hybrid DFT (HSE06) run on alpha-quartz GeO2 (P3_121), substitutional Cd on the Ge site (Cd_{Ge}), 1 out of 9 (remark: doubtful: it includes the strain energy of another functional's geometry) finished: substitution energy E_sub = 7.40 eV
PET-OMAD-S (machine-learned potential) run on YPdGa2 (Cmcm), Cd substituting for Ga, 1 in 16 (remark: doubtful: the cell isn't fully relaxed) finished: substitution energy E_sub = 0.78 eV
SG4 run on Na2SnF6 (P-31m), Cl substituting for F, 1 in 36 (remark: doubtful: it includes the strain energy of another functional's geometry) finished: substitution energy E_sub = 2.37 eV
MACE-MPA-0+D3(BJ) (machine-learned potential) run on In7PAs6 (P1), substitutional Sb on the As site (Sb_{As}) (site 2 of 6), 1 out of 12 finished: substitution energy E_sub = 0.42 eV